DD-RSH-CAM run on trigonal Te, manganese at an interstitial site (Mn_i) (remark: this charge state isn't settled) finished: distance from the Mn atom to its nearest neighbour, Te (charge +2) = 2.82 Å